Computed values

* layered hexagonal AlN alloyed with Mg and Zr (8.33% and 8.33% of the cation sublattice, respectively), flat layers imposed, epitaxial constraint: wurtzite-phase (0001), biaxial strain -3%, single quasirandom configuration, Al40Mg4Zr4N48: HSE06 on r2SCAN+rVV10 geometries (remark: not checked against measurements) energy of the highest occupied state measured from the wurtzite film's, with the anions as the common reference 1.24 eV, lowest unoccupied level with respect to that of the wurtzite film, using the anions for alignment 0.44 eV
* vacancy-compensated Si-doped Al0.75Sc0.25N in the layered hexagonal phase, kept flat, with 6.25% Si and 2.08% vacancies per cation site, epitaxial constraint: wurtzite-phase (0001), biaxial strain -1%, single quasirandom configuration, Al32Sc12Si3N48: HSE06 on r2SCAN+rVV10 geometries (remark: not checked against measurements) energy of the highest occupied state measured from the wurtzite film's, with the anions as the common reference 0.51 eV, lowest unoccupied level with respect to that of the wurtzite film, using the anions for alignment -0.41 eV